First-principles data

Ag4Br2I5Cl (Cm)
functional: HISS
remark: doubtful: it includes the strain energy of another functional's geometry
energy of mixing from Ag2BrCl3 and Ag2BrI3 in the Pm structure: -28.53 meV/atom